Computed values

## hydroxylated (101) face of α-cristobalite SiO2 with 4.9 OH nm⁻² present as single silanols, band of the skeletal bend at CH bonded to two C and Ru (mixed with the bend of CH bonded to two C and Ru; skeletal bend at Ru bonded to five C and two O; the higher in wavenumber of 2 such; one mode per cell) at the reacting site before the step O-Ru(EtCp)* + N2H4 → O-Ru(NHNH2)* + EtCpH (earlier: Ru(EtCp)(dmpd) binds at O-H and loses dmpd as Hdmpd; dmpd = 2,4-dimethylpentadienyl), computational cell 1.6 nm² in area
r2SCAN+rVV10 results
remark: such values missed their lab check in r2SCAN+rVV10
harmonic wavenumber: 824 cm-1